DFT results

## 5-layer stack of BN in Ab Bc Ab Ca Ac stacking, sites lettered from the bottom, anions in capitals
r2SCAN+rVV10 results
remark: not checked against measurements
change in average atomic-site electrostatic potential from layer 1 to layer 2 (numbered from the bottom up): 139.0 mV
charge transfer (CT) in electrons from lower layer 1 to upper layer 2: -3.29 ×10¹² cm⁻²
change in average atomic-site electrostatic potential from layer 2 to layer 3 (numbered from the bottom up): -118.3 mV
charge transfer (CT) in electrons from lower layer 2 to upper layer 3: 3.22 ×10¹² cm⁻²
change in average atomic-site electrostatic potential from layer 3 to layer 4 (numbered from the bottom up): -123.2 mV
charge transfer (CT) in electrons from lower layer 3 to upper layer 4: 3.23 ×10¹² cm⁻²

## gallium mononitride, Zr replacing Ga, charge +1, no free-carrier scattering, 1e20 defects/cm³, averaged over directions
r2SCAN + T-matrix and Boltzmann transport results
remark: this method missed its lab check on dopants that give free carriers; the defect's scattering is probably a little low
LTC at 300 K with the defect modelled solely by changes in interatomic force constants: 165 W/mK

## SiO<sub>2</sub> on 4H-SiC(0001) and (000-1) (model 3), interstitial C (charge -1; spin moment 1 μB; 0.4 Å into the amorphous SiO2 from the interface at the C face (000-1) of 4H-SiC; nearest its centre are C at 0.0 Å, O at 1.4 Å and C at 1.4 Å) in a stack
PBEsol on HSE06 geometries results
remark: atoms' shifts narrowly missed their lab check; one small model of the interface; a lower structure may be missing
defect-induced initial-state Si 2p core-level shift for one atom 2.6 Å from the defect center: -0.44 eV
defect-induced initial-state C 1s core-level shift for one atom 2.8 Å from the defect center: -1.15 eV
defect-induced initial-state Si 2p core-level shift for one atom 2.9 Å from the defect center: -0.23 eV
defect-induced initial-state O 1s core-level shift for one atom 2.9 Å from the defect center: -1.14 eV
defect-induced initial-state Si 2p core-level shift for one atom 3.0 Å from the defect center: -0.47 eV
defect-induced initial-state O 1s core-level shift for one atom 3.1 Å from the defect center: -0.39 eV

## copper in #225, (111) cleavage through a layer of substitutional Au on Cu sites, 4.52 Au per nm² or 1 per 4 primitive cells of the plane, neutral cell, cut between atomic planes 2.06 Å apart
RPBE on rescaled r2SCAN geometries results
remark: not checked against measurements
ideal work of separation to form two relaxed surfaces: 1.885 J/m^2

## amorphous oxide of In and Ga in the atomic ratio 1:1, O atom (bonded to 2 In and 1 Ga; 2.85 Å from the defect) at an O vacancy (charge +2; the missing O was bonded to 2 In and 1 Ga; nearest metals In at 2.2 Å, In at 2.4 Å, Ga at 2.8 Å, Ga at 3.1 Å and Ga at 3.4 Å)
HSE06 on r2SCAN geometries results
remark: such values missed their lab check; a learned potential made the glass; includes a lasting rearrangement of the glass
¹⁷O C_Q: 4.26 MHz

## zinc monoselenide, Sn replacing Se
DD-RSH-CAM results
(0/−) CTL above the VBM: 2.15 eV
(0/−) CTL below the CBM: 0.93 eV
(−/2−) CTL above the VBM: 2.73 eV
(−/2−) CTL below the CBM: 0.35 eV

## gas-phase ion-pair formation e⁻ + Mo(NtBu)2Br2 → Mo(NtBu)2Br⁺ + Br⁻ + e⁻
ωB97M-V//ωB97X-D3(BJ) results
remark: not checked against measurements
thermochemical threshold at 0 K: 7.55 eV

## wurtzite-structure Al<sub>0.83</sub>Sc<sub>0.17</sub>N with 4.17% of its cation sites occupied by Lu, stress-free, one quasi-random Al38Sc8Lu2N48 cell
r2SCAN+rVV10 results
cell volume normalised by the number of cation sites: 22.33 Å3
c/a: 1.568
mean wurtzite u value: 0.3876

## aqueous [MoO(NH3)(OH)3(H2O)], distorted octahedral, doublet
ωB97M-V/SMD//B3LYP-D4 with no outer waters results
integrated spin density on Mo: 0.99

## bond scission in COH* to give OH* and a carbon adatom on Ru(0001) with a pre-existing oxygen adlayer of 9.8 atoms per nm², 1.02 nm² cell
RPBE//rev-vdW-DF2 results
remark: the barrier may be too high, as the path starts above the reactants' lowest state
activation energy from the adsorbed reactant: 2.36 eV
E<sub>TS</sub> − E(separately adsorbed products): 1.07 eV
coverage-induced shift of the transition-state energy from its clean-surface value, both relative to the gas phase: 1.67 eV

## amorphous SiO2 with 4.1 OH per nm², reaction [C6H4N3]* + RuO4 → [C6H4N3]O2RuO2* at a full inhibitor layer of benzotriazole (bound by benzotriazole + OH* → C6H4N3* + H2O; 2.1 per nm²), 1.45 nm² cell, gas at 10 Pa
transition-state theory on HSE06-D3(BJ)//r2SCAN+rVV10 results
remark: not checked against measurements; one patch of a glass that a learned potential made; the product can fall back, so it assumes a further step that takes 1 s; the slab has a lower form; with estimated vibrations
lg(r<sub>net</sub> / s⁻¹) per site, competing pathways excluded, T = 150 °C: -0.3
lg(r<sub>net</sub> / s⁻¹) per site, competing pathways excluded, T = 250 °C: -0.2
lg(r<sub>net</sub> / s⁻¹) per site, competing pathways excluded, T = 350 °C: 0.0

## cristobalite-like germanium(IV) selenide in #122, F interstitial defect
r2SCAN+rVV10 with HSE06 band edges results
remark: a lower state may be missing
(+/−) CTL above the VBM: 0.95 eV
(+/−) CTL below the CBM: 1.42 eV

## molybdenum mononitride in #62, Ru impurity, rich limits set by the pure elements or spontaneous vacancies, ignoring other compounds
PBEsol on r2SCAN geometries results
remark: not checked against measurements; the perfect host can distort, which makes this less sure; this route is in doubt
Mo-rich equilibrium activation enthalpy of interstitial diffusion, with its most stable site as the zero of energy: 7.92 eV
N-rich equilibrium activation enthalpy of interstitial diffusion, with its most stable site as the zero of energy: 8.99 eV

## gas-phase reaction Cu(OiPr) → Cu(OH) + propene
transition-state theory on ωB97M(2)//ωB97M-V results
remark: not checked against measurements
log10 of the high-pressure-limit rate constant in s⁻¹ at 200 °C: -12.3
log10 of the high-pressure-limit rate constant in s⁻¹ at 300 °C: -7.7
log10 of the high-pressure-limit rate constant in s⁻¹ at 400 °C: -4.5

## amorphous In-Ga-Zn oxide (In:Ga:Zn = 5:1:6), O atom (bonded to 4 In; 2.60 Å from the defect) at an O vacancy holding one H (charge +1; as H on metal; the missing O was bonded to 4 In; nearest metals In at 1.9 Å, In at 2.3 Å, In at 2.3 Å, In at 2.4 Å and In at 3.8 Å)
HSE06 on r2SCAN geometries results
remark: such values missed their lab check; a learned potential made the glass
¹⁷O C_Q: 3.06 MHz

## single interstitial Pt atom in a-Pd<sub>78</sub>Cu<sub>6</sub>Si<sub>16</sub>, relaxed from the largest voids, mean over sites
r2SCAN results
remark: not checked against measurements; a learned potential made the glass; other atoms move most in some hops
transition-state solution energy for the easiest hop, relative to bulk platinum: 1.13 eV

## InGaZnO<sub>4</sub> with an amorphous structure, Ga atom (neighbours O at 1.88, 1.92, 1.97 and 2.05 Å; H at 1.63 Å; nearest metal Zn at 2.97 Å; 1.63 Å from the defect) at an O vacancy holding one H (charge -1; as H on metal; the missing O was bonded to 2 Ga and 1 Zn; nearest metals In at 2.0 Å, In at 2.1 Å, In at 2.4 Å, Ga at 2.8 Å and Ga at 3.5 Å)
r2SCAN results
remark: not checked against measurements; a learned potential made the glass; it may ionize in a larger cell; metals trap two of the electrons, and in HSE06 such forms are almost never as stable as charge +1; without the cell's charged background, about 0.2 eV higher per unit of positive charge; with the core hole its sign may differ
initial-state Ga 1s binding energy relative to the average for gallium in the defect-free film: -0.28 eV
initial-state Ga 1s core-level binding energy shift relative to the same atom in the defect-free structure: 0.09 eV

## wurtzite-structure Ga<sub>0.75</sub>Sc<sub>0.25</sub>N with 8.33% of its cation sites occupied by In, stress-free, one quasi-random Ga32Sc12In4N48 cell
HSE06 on r2SCAN+rVV10 geometries results
remark: this method missed its lab check
calculated band gap E<sub>g</sub> (counting any defect levels): 3.33 eV

## single interstitial In atom in a-Ta<sub>4</sub>N<sub>5</sub>, relaxed from the largest voids, mean over sites
r2SCAN results
remark: a learned potential made the glass
atoms-in-molecules (AIM) charge on In at the saddle of the easiest diffusion jump: 0.53 e
Bader volume of In at the saddle point of the lowest-barrier hop: 17.8 Å3
on-site magnetic moment of indium at the saddle point of the lowest-activation-energy hop: 0.0 μB
nearest-neighbor distance of In at the saddle point of the lowest-barrier hop: 2.21 Å

## nitrided SiO<sub>2</sub> layer on (001)-oriented Si, Si atom (bonded to 1 O at 1.64 Å, 1 F at 1.66 Å and 2 Si at 2.33 Å; bonded to the added F; 1.3 Å into the Si from the interface) at a regular Si-Si bond with added F (charge +1; 1.2 Å into the Si from the interface) in a stack
HSE06 ΔSCF results
remark: atoms' shifts narrowly missed their lab check; one small model of the interface; the frozen core made Si's shifts 12% too large in test molecules
ΔE<sub>B</sub>(Si 2p) relative to the same atom in the defect-free system: 1.61 eV

## aluminium nitride, N-on-Al antisite, charge -1, spin 1/2, about Cs symmetry, nucleus: Al with 4 N at 1.87 to 1.95 Å, 2.33 Å from the atom with the most spin, mean of 2 alike
DD-PBE0 on HSE06 geometries results
quadrupole coupling constant C<sub>Q</sub>(²⁷Al): 5.07 MHz
spin-up minus spin-down electron count in the atom's Voronoi cell: 0.016 electrons

## a-SiOCN (11 at.% H, Si<sub>40</sub>O<sub>40</sub>N<sub>18</sub>C<sub>10</sub>H<sub>14</sub> supercell), reaction Si-O + HF → Si-F + H-O of one molecule with one Si-O bond, at one 1.63 Å bond picked as typical, with the attacked Si bonded to 2 O, 1 N and 1 C, and the leaving O to 2 Si at an angle of 126° to the bond
r2SCAN+rVV10 results
remark: not checked against measurements; the glass is a bond-switching model
pre-reaction complex (PRC) formation energy from the free gas molecule and the empty glass host: -0.78 eV

## second transition state in the aqueous cleavage of the Ge-H bond of GeH(SiH3)F-H (a cluster model of SiGe) by HF2⁻, 3 further explicit waters, etchant at 1 mol/L, associative path; at this point: Ge-H breaks and H transfer
ωB97M-V/SMD//B3LYP-D4 results
WBI of the Ge–H bond to the leaving group: 0.30
q<sub>IAO</sub>(central Ge): 0.98 e
IAO charge on the leaving H: -0.25 e

## a shorted capacitor of tetragonal (P4mm) PbZr0.5Ti0.5O3 (001) between IrO2-ended SrIrO3(001) electrodes, 17 cation planes thick, ending in PbO, ordered alloy, cubic perovskite SrIrO3 strained to fit the film, abrupt single-domain model, planes counted from the interface that the polarization points away from
r2SCAN+rVV10 results
remark: not checked against measurements
average atoms-in-molecules (AIM) charge per cation in cation layer 7: 1.40 e
average atoms-in-molecules (AIM) charge per cation in cation layer 8: 2.46 e
average atoms-in-molecules (AIM) charge per cation in cation layer 9: 1.40 e
average atoms-in-molecules (AIM) charge per cation in cation layer 10: 2.46 e
average atoms-in-molecules (AIM) charge per cation in cation layer 11: 1.40 e
average atoms-in-molecules (AIM) charge per cation in cation layer 12: 2.46 e

## a-Al<sub>2</sub>O<sub>3</sub> with an OH site density of 7.2 sites/nm², reaction O-[C3H9Si]* + GaMe3 → O-GaMe2* + [C3H9Si]Me (GaMe3 = trimethylgallium) at a full inhibitor layer of (dimethylamino)trimethylsilane (bound by SiMe3(NMe2) + H* → SiC3H9* + C2H7N; 2.7 per nm²), 1.11 nm² cell
rev-vdW-DF2//r2SCAN+rVV10 results
remark: not checked against measurements; one patch of a glass that a learned potential made; the slab has a lower form
ΔE‡ relative to the separated reactants: 1.42 eV
surface reaction barrier starting from the adsorbed state: 1.96 eV
reaction energy from the separated reactants to the adsorbed products: -0.07 eV
reaction energy including product desorption, relative to the separated reactants: 0.41 eV

## amorphous Si3N4 with 4.3 NH2 and 4.3 NH per nm², reaction [C4H11N]* + MoO2Cl2 → [C4H11N]·MoO2Cl2 at a full inhibitor layer of butylamine (bound by BuNH2 → C4H11N*; 1.7 per nm²), 1.16 nm² cell
HSE06-D3(BJ)//r2SCAN+rVV10 results
remark: not checked against measurements; its edge-sharing tetrahedra may be unusually reactive; one patch of a glass that a learned potential made; the slab has a lower form
reaction energy from the separated reactants to the adsorbed products: -1.66 eV
reaction energy including product desorption, relative to the separated reactants: -0.29 eV

## polar orthorhombic (Pca21) Hf<sub>0.5</sub>Zr<sub>0.5</sub>O<sub>2</sub> with Ca on 6.25% of the cation sites and compensating vacancies on 3.12% of the O sites, stress-free, one quasi-random Hf15Zr15Ca2O62 cell, uniform polarization reversal through the tetragonal structure
PBEsol results
remark: not checked against measurements; the tetragonal structure is distorted
polarisation switching barrier: 43.5 meV per formula unit
ΔE(reversed − initial), same dopant site occupancy: 36.1 meV per formula unit
spontaneous polarization P<sub>s</sub> (half the switched charge along c): 44.4 μC/cm²

## scandium monosilicide in #63, Sc self-interstitial
r2SCAN results
remark: this method missed its lab check on diffusion in compounds; uses lower magnetic states in which it wasn't relaxed
activation energy for migration along [100]: 0.82 eV
sum of defect formation energy and migration barrier along a, stoichiometric crystal at 300 °C: 6.59 eV
E<sub>m</sub> along b: 1.72 eV
Q<sub>b</sub> (formation plus migration), stoichiometric composition at 300 °C: 7.48 eV
migration energy E<sub>m</sub> (∥ c): 0.88 eV
defect formation energy plus migration barrier along the c axis, stoichiometric crystal at 300 °C: 6.64 eV

## intermetallic RbAu<sub>4</sub>In<sub>6</sub> in #187, r2SCAN structure
r2SCAN + SOC + Boltzmann transport with a constant mean free path results
remark: the same calculation in r2SCAN missed its lab check
ordinary Hall coefficient R<sub>0</sub> at 295 K in a weak field parallel to a (negative for electron-like carriers): 1.95 ×10⁻¹⁰ m³/C
295 K low-field ordinary Hall coefficient (B along c, electrons negative, holes positive): 6.47 ×10⁻¹⁰ m³/C
orientationally averaged weak-field ordinary Hall coefficient at 295 K: 3.46 ×10⁻¹⁰ m³/C

## displacement of H<sub>2</sub>O from neutral [InCl<sub>3</sub>(H<sub>2</sub>O)<sub>3</sub>] by Cl⁻ in water to give the [InCl<sub>4</sub>(H<sub>2</sub>O)<sub>2</sub>]⁻ anion
r2SCAN-D4/SMD//B3LYP-D4 with no outer waters results
remark: the same calculation in ωB97M-V/SMD missed its lab check; the method's mean absolute error on like measurements is 8.8 log units
log10 of the complex formation constant at 25 °C: 8.3

## bare W(110), surface W atom (bonded to 10 W, and to 2 C of the adsorbate; level with the adsorbate-free surface's top heavy atom) beside reacted W(CO)6 (split into C5O5W (on W) and CO (on W)), coverage 0.88 per nm²
r2SCAN ΔSCF on r2SCAN+rVV10 geometries results
remark: its lab check passed, but had no case like this; other products may be lower
W 4f7/2 XPS peak position on a Fermi-referenced binding-energy scale calibrated with one measured line: 31.03 eV
W 4f7/2 core-level shift with respect to the substrate line: -0.36 eV
W 4f7/2 XPS shift due to initial-state effects, measured from the substrate's own peak: -0.27 eV
W 4f7/2 core-level shift from the substrate line (final-state part only): -0.09 eV

## wurtzite Al0.75Sc0.25N with Y on 16.7% of the cation sites, (0001) film at -2% biaxial strain, one quasi-random Al28Sc12Y8N48 cell, uniform polarization reversal through the layered hexagonal structure
r2SCAN+rVV10 results
average volume per cation in the transition-state structure: 22.02 Å3
c/a ratio at the transition state: 1.435
calculated band gap E<sub>g</sub> (at the transition state): 1.71 eV